LiLa2Pt4Ge3 [P-4m2] by r²SCAN → mean Bader charge (Li) 0.85 e, mean Bader charge (La) 1.66 e, mean Bader charge (Pt) -1.18 e, mean Bader charge (Ge) 0.19 e
FeSe2O5 [Pbcn] by HSE06 → calculated least direct gap 2.88 eV